Computed values

When Rh2NbSi (P4/mmm) is calculated with DFT (r2SCAN), the ΔHf is -0.7 eV per atom.